DFT results

Au2Al (C2/m) / HSE06 hybrid DFT (remark: doubtful: it relaxed to a cell whose proportions differ from the given one's by over 8%) / lowest optical phonon frequency at Γ (imaginary shown as negative): 53.00 1/cm
LaY3Pd4O10 (Pm) / DFT (PBEsol) / mean atomic volume: 12.6 A^3/atom
NbRu2RhAl2 (P4mm) / PET-OMat-S (machine-learned potential) / mean atomic volume: 14.5 A^3/atom
IF5 (Cmc21) / B3PW91 / calculated smallest direct gap: 6.698 eV
Sb2Ga2S5Se (C2) / DFT (PBEsol) / conduction-band effective mass: 0.46 m0
Fe6SnPb5 (Imm2) / SevenNet-l3i5 (machine-learned potential) / formation energy per atom: 0.27 eV per atom
KZrF5 (Immm), (001) plane strained biaxially by -0.5% / DD-r²SCANH / calculated smallest direct gap: 12.81 eV
Mg2Ti2Au2AgZn (P-4m2) / HSEsol / mean atomic volume: 16.4 A^3/atom
ordered Sn0.5Si0.125Ge0.375 (R3m) / DFT-LDA / lowest optical phonon frequency at Γ (imaginary shown as negative): 34.49 1/cm
CO2 (P42/mnm), under an applied pressure of 4 GPa / SevenNet-0+D3(BJ) (machine-learned potential) / lowest optical phonon frequency at Γ (imaginary shown as negative): 133.6 1/cm
ordered GaAs0.6Sb0.4 (Imm2) / r2SCAN meta-GGA (remark: without LO-TO splitting) / maximum zone-center phonon frequency (no LO-TO splitting): 260 1/cm
ScTiMn4 (F-43m) / r2SCAN meta-GGA (remark: doubtful) / net magnetization: 1.73 μ_B/atom
ordered Rb0.5Li2.5Bi (P3m1) / SG4 (remark: without LO-TO splitting) / maximum zone-center phonon frequency (no LO-TO splitting): 426 1/cm
SnB2O3H2 (P31m) / rVV10 / mean atomic volume: 10.1 A^3/atom
ZnPtAl5 (P4/mmm), at the lattice parameters of MgPtAl5 / HSE06 hybrid DFT (remark: doubtful: the k-mesh, or the interpolation on it, may be too coarse) / density of states within about 0.2 eV of the Fermi energy: 0.402 states/eV per atom
SbN9 (R-3), under an applied pressure of 2 GPa / HSE06+D3(BJ) / calculated band gap: 3.55 eV
Al7PAs4Sb2 (R3m) / r2SCAN meta-GGA (remark: without LO-TO splitting) / maximum zone-center phonon frequency (no LO-TO splitting): 438 1/cm
Mg6GeO8 (Fm-3m), under an applied pressure of 12 GPa / HSE06 hybrid DFT / calculated smallest direct gap: 6.703 eV
CsCaLaI6 (P312) / DSH / calculated smallest direct gap: 6.152 eV
Hf3ZrCN3 (Pm-3m), (110) plane strained biaxially by +1.6% / r2SCAN meta-GGA / lowest optical phonon frequency at Γ (imaginary shown as negative): 142.4 1/cm
Ba2ErBiO6 (Fm-3m), at the lattice parameters of Ba2ErSbO6 / DFT (PBEsol) / net magnetization: 0.30 μ_B/atom
TaAgNiCu (I-4m2) / optB88-vdW / density of states within about 0.2 eV of the Fermi energy: 1.002 states/eV per atom / mean magnitude of the group velocity on the Fermi surface: 2.016 10⁵ m/s
NaCl-type CsI / r2SCAN meta-GGA / calculated band gap: 4.46 eV [experiment: CsI (phase not stated): band gap 6.2 eV (Tl-activated, approximate)]
CdSn3Te4 (P4/mmm) / HSE06 hybrid DFT / mean atomic volume: 31.1 A^3/atom